First-principles data

HSE06 hybrid DFT run on monoclinic In4Al2N3P3 [Cm] finished: density of states within about 0.4 eV of the Fermi level = 0.066 states/eV per atom
HSE06 hybrid DFT run on triclinic SrAu3Si2 [P-1], aluminum at the silicon position (6-fold site), 1 in 8 finished: density of states within about 0.4 eV of the Fermi level = 0.299 states/eV per atom
MACE-MPA-0 (machine-learned potential) run on Co5Pt6Ni [Immm] finished: bulk modulus = 233 GPa
HSE06 hybrid DFT run on PtAg5 [P4/mmm], neutral Pt vacancy, 24-atom cell, Pt-rich (remark: doubtful: it includes the strain energy of another functional's geometry) finished: formation energy = 0.84 eV
r2SCAN meta-GGA run on cubic BaF2, (110) surface plane, 4.3 Å film finished: electron affinity = 0.54 eV
HSE06 hybrid DFT run on orthorhombic Sc5HfZn6 [Cmmm], (010) surface plane, 7.0 Å film finished: density of states within about 0.2 eV of the Fermi level = 0.618 states/eV per atom
PBEsol+SOC run on tetragonal FeVO4 [I-4m2], tin at the vanadium position, 1 in 4 (remark: doubtful) finished: net spin moment of the cell = 0.057 μB, largest spin moment on one atom = 3.504 μB, largest orbital moment on one atom, in size = 0.007 μB
r2SCAN meta-GGA run on tetragonal Ir3CuZn4 [I4/mmm] finished: density of states within about 0.2 eV of the Fermi level = 0.367 states/eV per atom
r2SCAN meta-GGA run on tetragonal MgLa2Al [P4/mmm], neutral lanthanum-on-aluminum antisite, 32-atom cell, from the pure elements finished: formation energy = 1.01 eV
HSE06+D3 run on monoclinic Bi2OS2 [C2/m] finished: volume = 23.4 Å³/atom
HSE12 run on rhombohedral Ba3Ca3As4P2 [R32] finished: theoretical band gap = 0.92 eV
r2SCAN meta-GGA run on orthorhombic Cu2HgSnS2Te2 [Fmm2], zinc at the mercury position, 1 in 4 finished: substitution energy = -0.92 eV
optB88-vdW run on tetragonal Sr2PtNSb [P4/mmm], lead at the antimony position, 1 in 6 finished: density of states within about 0.4 eV of the Fermi level = 0.330 states/eV per atom
GGA-PBEsol run on rhombohedral Ta3NbC4 [R-3m] finished: bulk modulus = 339 GPa
optPBE-vdW run on monoclinic NaH3Co2Mo2O10 [C2/m], copper at the cobalt position, 1 in 4 (remark: doubtful: it includes the strain energy of another functional's geometry) finished: substitution energy = 0.41 eV
HISS run on orthorhombic HfCoSi [Pnma] finished: density of states within about 0.4 eV of the Fermi level = 0.477 states/eV per atom
optB88-vdW run on tetragonal TiNiCo2Al10 [I4/mmm] (remark: doubtful: it includes the strain energy of another functional's geometry) finished: energy of mixing from TiCoAl5 and NiCoAl5 in the P4/mmm structure = 21.42 meV/atom
r²SCAN+D3(BJ) run on rhombohedral RhTe6Cl3 [R-3c], neutral interstitial tellurium, 40-atom cell, from the pure elements finished: formation energy = 1.12 eV
r2SCAN meta-GGA run on tetragonal NiCu2Al [I4/mmm] finished: density of states within about 0.2 eV of the Fermi level = 0.412 states/eV per atom, mean Fermi velocity = 7.190 10⁵ m/s
PET-OMat-S (machine-learned potential) run on USiS [P4/nmm], neutral Si vacancy, 24-atom cell, from the pure elements finished: formation energy = 1.88 eV
LDA+U run on scrutinyite-type SnO2, manganese at the tin position, 25% Mn finished: net spin moment of the cell = 3 μB, largest spin moment on one atom = 2.959 μB
r²SCAN+D4 run on monoclinic MgZn5O6 [C2/m], (100) surface plane, 12.8 Å film finished: ionization potential = 5.16 eV
HSE03+SOC run on monoclinic ZnInGa [C2/m], (001) surface plane, 6.0 Å film finished: theoretical band gap = 0.00 eV
SG4 run on Pt5PbSi [P4/mmm], Bi substituting for Si, 1 in 4 finished: density of states within about 0.4 eV of the Fermi level = 0.260 states/eV per atom